First-principles data

Formula & System & Method & Remark & Quadrupole coupling eQVzz/h of ⁹¹Zr [MHz] & Field-gradient asymmetry η \\
\hline
baddeleyite (zirconia) & fluorine–germanium complex (F$_\text{i}$–Ge$_\text{Zr}$), charge 0, spin 1/2, about C1 symmetry, nucleus: Zr with 7 O at 2.08 to 2.36 Å and 1 F at 2.15 Å, 2.21 Å from the atom with the most spin & hybrid DFT (HSE06) & a lower, rearranged state exists; the sign means little, as η is near 1 & -27.7 & 0.94 \\